{"formula": "PbVCs2Cl6", "sg": "Fm-3m", "xc": "DFT (PBEsol)", "bulk modulus B [GPa]": 33}
{"formula": "RbAg4In6", "sg": "P-6m2", "xc": "SevenNet-l3i5 (machine-learned potential)", "bulk modulus B [GPa]": 38}
{"formula": "Ti2C", "sg": "Fd-3m", "xc": "DFT (PBE)", "bulk modulus B [GPa]": 141}
{"formula": "InGaP2", "sg": "P-4m2", "case": "on the lattice of InGaAs2", "xc": "PET-OMAD-S (machine-learned potential)", "bulk modulus B [GPa]": 41}
{"formula": "Nb2SnSrO6", "sg": "P4/mmm", "xc": "MACE-MPA-0 (machine-learned potential)", "bulk modulus B [GPa]": 184}
{"formula": "rock-salt VC", "sg": "Fm-3m", "xc": "DFT (PBE)", "bulk modulus B [GPa]": 307}
{"formula": "Sc4In3N7", "sg": "C2/m", "xc": "DFT (PBE)", "bulk modulus B [GPa]": 180}
{"formula": "hcp ruthenium", "xc": "GFN1-xTB (tight binding)", "bulk modulus B [GPa]": 216, "measured": "bulk modulus = 320.8 GPa (hcp)"}
{"formula": "TiNbHf2Si4", "sg": "Pm", "xc": "SevenNet-0 (machine-learned potential)", "bulk modulus B [GPa]": 156}
{"formula": "Zr4CN3", "sg": "Pm-3m", "xc": "r2SCAN meta-GGA", "bulk modulus B [GPa]": 257}
{"formula": "Pt5Pd4Fe2Mn", "sg": "Pmm2", "xc": "SevenNet-l3i5 (machine-learned potential)", "bulk modulus B [GPa]": 193}
{"formula": "VHf2IrO8", "sg": "Cmm2", "xc": "MACE-MPA-0 (machine-learned potential)", "bulk modulus B [GPa]": 214}